Computed values

| Compound | Symmetry | System | Functional | Remark | Result |
|---|---|---|---|---|---|
| Ga3Nb3N8 | Pm | - | DFT (PBE) | - | volume 14.3 Å³ per atom |
| Sn2GePb2 | Imm2 | - | DFT-LDA | - | energy of formation 0.19 eV per atom |
| MgCd2SSe2 | P-3m1 | cell parameters taken from MgPb2SSe2 | r2SCANh | - | calculated smallest direct gap 1.270 eV |
| zinc pyroarsenate | C2/m | (010) plane strained biaxially by +1% | PET-OMat-S (machine-learned potential) | - | energy relative to the unstrained cell 1.153 meV/atom; mean in-plane stress, positive in tension 1.464 GPa |
| BaCaHf2O6 | P4/mmm | cell parameters taken from BaSrHf2O6 | LAK | - | mean electron mass 0.52 electron masses |
| WMo2N3 | Cm | - | DFT (PBE) | - | density of states within about 0.4 eV of the Fermi level 0.471 states/eV per atom; energy relative to the C2/m order with 50% unlike pairs 0.707 meV/atom |
| BiSbTe3 | - | 2D slab, +1% in-plane biaxial strain | DFT (PBE) | - | mean electron mass 0.09 electron masses |
| AuAg2In3 | Fmm2 | - | LAK | doubtful: it includes the strain energy of another functional's geometry | energy of formation 0.07 eV per atom |